We ran r2SCAN on tetragonal tungsten disilicide and found that its contrast of the reflectance between polarisations at 350 nm is 15 points.